1. AgInSSe [Cc]: DFT (PBEsol) VRH shear modulus G 15.25 GPa, Young's modulus (Voigt–Reuss–Hill average) 41.95 GPa, Poisson's ratio (Voigt–Reuss–Hill average) 0.376, aggregate compressional wave velocity V_P 3.751 km/s, transverse acoustic velocity v_T in polycrystalline form 1.674 km/s, Θ_D (elastic) 191.1 K
2. TiAgZn [P-6m2]: SevenNet-0 (machine-learned potential) VRH shear modulus G 22.72 GPa, Young's modulus (Voigt–Reuss–Hill average) 63.57 GPa, elastic constant C11 145.2 GPa, elastic constant C12 113.6 GPa, elastic constant C13 71.29 GPa, elastic constant C33 146.0 GPa
3. Lu3CuAg2O6 [C2/m]: DFT (PBEsol) (remark: doubtful) hole eff. mass (directional harmonic avg.) 2.518 m₀
4. GaAl2P2Sb [Imm2]: PET-OMat-S (machine-learned potential) K_0 66 GPa
5. LiCuAl2Se4 [I-4]: vdW-DF2 wavenumber of the lowest-lying optical phonon at the Brillouin zone centre (negative if imaginary) 64.75 cm^-1
6. HfAg2 [P4/nmm], at 7.5 GPa: DFT (PBEsol) calculated E_g 0.00 eV
7. Ba4BiCl5 [Immm]: vdW-DF-C09 V/N 36.8 Å3/atom
8. AuIn3Sb2Te2 [P-4m2]: optB88-vdW wavenumber of the lowest-lying optical phonon at the Brillouin zone centre (negative if imaginary) 17.32 cm^-1
9. Na4SiCN4 [C2/m]: r2SCAN meta-GGA static dielectric constant κ 8.1
10. CaMg2N2O8 [P-3]: r2SCAN meta-GGA V/N 11.8 Å3/atom
11. Ba2Sr2As2O [I4/mmm]: r2SCAN meta-GGA heat of formation -1.89 eV per atom
12. Sc2Si [P63/mmc]: r2SCAN-L V/N 18.9 Å3/atom
13. Ga2S2Se [I41md]: G0W0+BSE n at 589 nm including e–h interaction 2.473
14. LiAgGa2Te4 [I-4]: MACE-MPA-0 (machine-learned potential) (remark: without LO-TO splitting) highest-frequency Γ mode without LO–TO splitting 307 cm^-1
15. Ta3S2 [I4/mmm]: r2SCAN meta-GGA electronic DOS in a window of about ±0.4 eV centered on the Fermi energy 0.503 states/eV per atom
16. Ag2CdPbS2Se2 [Fmm2], +2.4% shear strain between [100] and [010]: HSE12+SOC (remark: doubtful) calculated E_g (direct) 0.524 eV